1. interstitial O near the interface of SiO2 on 4H-SiC(11-20), 1.7 Å into the 4H-SiC from interface 2, bonded to 3 Si at charge +2, bonded to 1 C + 1 Si at charge -2: HSE (remark: one site in one model; includes a wider rearrangement of the stack; the defect moves or rebonds away from this site; this method missed its lab check) defect effective U parameter centered on charge state 0 2.98 eV
2. Al on Hf's site near the interface of monoclinic HfO2(001) on amorphous SiO2, m-HfO2, 0.6 Å from interface 2, 7×O coordination: TASK (remark: one site in one model; involves a charge at which the stack's own anions bond to each other; the same calculation in HSE06 missed its lab check) defect effective U parameter centered on charge state 0 0.31 eV
3. oxygen interstitial close to the amorphous Al2O3/amorphous InGa3Zn2O8 interface, interface 1, 5.8 Å deep in a-InGa3Zn2O8, charge +2 bonded to 1 O, charge -2 bonded to 1 Ga + 2 In + 1 Zn: TASK (remark: one site in one model; the defect moves or rebonds away from this site; the same calculation in HSE06 missed its lab check) defect effective U parameter centered on charge state +1 -0.02 eV
4. O interstitial near the Si(001) interface with HfO2, 0.6 Å into the Si from interface 2, the lower (001) face of Si against HfO2, bonded to 2 Si at charge 0, bonded to 1 Hf + 1 Si at charge -2: r²SCAN (remark: one site in one model; includes a wider rearrangement of the stack; its rebonding leaves an atom further out short of a bond; the defect moves or rebonds away from this site; its depth differs with its charge; the same calculation in HSE06 missed its lab check) defect effective U parameter centered on charge state -1 -0.48 eV
5. interstitial H near the Al2O3/In0.5Ga0.5As(110) interface, 8.0 Å into the In0.5Ga0.5As from interface 2, the lower (110) face of In0.5Ga0.5As against Al2O3, bonded to 1 As at charge +1, bonded to 1 Ga at charge -1: TASK (remark: one site in one model; the same calculation in HSE06 missed its lab check) defect effective U parameter centered on charge state 0 -0.89 eV
6. an O vacancy near the interface of amorphous Al2O3 on ZnO(11-20), 0.6 Å into the ZnO from interface 2, at a site bonded to 1 Al + 3 Zn: HISS (remark: one site in one model; the same calculation in HSE06 missed its lab check) defect effective U parameter centered on charge state +1 -0.39 eV
7. C interstitial near the Al2O3/4H-SiC(0001) interface, 3.1 Å past interface 1 into amorphous Al2O3 on the 4H-SiC(0001) Si face, bonds to 1 Al and 2 O when charged +2, to 4 Al when charged -4: TASK (remark: one site in one model; includes a wider rearrangement of the stack; the defect moves or rebonds away from this site; not converged with the cell's size; its depth differs with its charge; the same calculation in HSE06 missed its lab check) defect effective U parameter centered on charge state -3 1.26 eV
8. H interstitial near the Si(001) interface with Si3N4, on the a-Si3N4 side, 1.5 Å from interface 2, bonds: 1 N at charge +1, 1 Si at charge -1: HSE (remark: one site in one model; the H stays a proton, with its electrons on the stack's own atoms; its depth differs with its charge; this method missed its lab check) defect effective U parameter centered on charge state 0 -1.31 eV
9. V_O defect in the interface region of a-La2O3 on a-HfO2, 0.5 Å deep in the a-HfO2 layer measured from interface 1, bonded to 2 Hf and 2 La: TASK (remark: one site in one model; a lower structure may be missing; the same calculation in HSE06 missed its lab check) defect effective U parameter centered on charge state +1 0.03 eV
10. N_O point defect close to the interface of amorphous Al2O3 on amorphous InGaZnO4, a-InGaZnO4 side, 0.6 Å from interface 2, local coordination 1 Al + 1 Ga + 1 In: TASK (remark: one site in one model; includes a wider rearrangement of the stack; not converged with the cell's size; an unsure charge correction; its depth differs with its charge; the same calculation in HSE06 missed its lab check) defect effective U parameter centered on charge state +4 -0.10 eV, defect effective U parameter centered on charge state +3 -0.25 eV
11. V_O near the interface of orthorhombic HfO2 with its (100) face on amorphous Al2O3, interface 2, 0.1 Å deep in orthorhombic HfO2, 1 bonds to Al and 2 to Hf: TASK (remark: one site in one model; includes a wider rearrangement of the stack; the same calculation in HSE06 missed its lab check) defect effective U parameter centered on charge state -1 -0.08 eV
12. oxygen interstitial close to the amorphous Al2O3/amorphous SiO2 interface, d = 2.0 Å from interface 1 into a-Al2O3, bonding: 3 Al (q = +2), 4 Al (q = -2): HSE (remark: one site in one model; includes a wider rearrangement of the stack; the defect moves or rebonds away from this site; not converged with the cell's size; an unsure charge correction; this method missed its lab check) defect effective U parameter centered on charge state -1 -0.96 eV
13. O atom in an interstitial position near the boundary between orthorhombic Hf0.5Zr0.5O2(100) and amorphous SiO2, 1.2 Å into amorphous SiO2 from interface 1, bonded to 1 O + 1 Si at charge +2 and to 1 Hf + 1 Si at charge -2: r²SCAN (remark: one site in one model; includes a wider rearrangement of the stack; the defect moves or rebonds away from this site; its depth differs with its charge; the same calculation in HSE06 missed its lab check) defect effective U parameter centered on charge state +1 1.08 eV, defect effective U parameter centered on charge state 0 0.78 eV
14. an N vacancy near the interface of Al2SiO5 on GaN(0001), 6.1 Å into the GaN from interface 2, the N face, (000-1), of GaN against Al2SiO5, at a site bonded to 4 Ga: r²SCAN (remark: one site in one model; the same calculation in HSE06 missed its lab check) defect effective U parameter centered on charge state +1 2.46 eV, defect effective U parameter centered on charge state 0 -0.06 eV
15. In_As near the HfO2/In-terminated InAs(001) interface, 5.0 Å into the InAs from interface 2, the lower cation-terminated (001) face of InAs against HfO2, at a site bonded to 4 In: r²SCAN (remark: one site in one model; includes a wider rearrangement of the stack; its depth differs with its charge; the same calculation in HSE06 missed its lab check) defect effective U parameter centered on charge state +3 -0.30 eV
16. interstitial O near SiO2 on polar Al0.25Ga0.75N faces, 0.4 Å into the amorphous SiO2 from interface 2, the N face, (000-1), of Al0.25Ga0.75N against SiO2, bonded to 1 N + 1 Si at charge +1, bonded to 1 Al + 1 Ga + 1 Si at charge -2: HISS (remark: one site in one model; includes a wider rearrangement of the stack; the same calculation in HSE06 missed its lab check) defect effective U parameter centered on charge state 0 3.11 eV